Within ωB97M-V without VV10//ωB97X-D3(BJ), gaseous IrO4 (name: iridium tetroxide) (remark: not checked against measurements) is found to have a rotationally averaged electronic polarisability in the static limit of 7.68 Å³.
Within ωB97M-V without VV10//ωB97X-D3(BJ), gaseous HOCO (name: hydroxyformyl radical) (remark: not checked against measurements) is found to have a rotationally averaged electronic polarisability in the static limit of 3.32 Å³.